Crystal & Space group & Theory & Remark & top zone-centre optical mode [cm^-1] \\
\hline
LiTiRhPb & F-43m & PET-OMAD-S+D3(BJ) (machine-learned potential) & without LO-TO splitting & 400 \\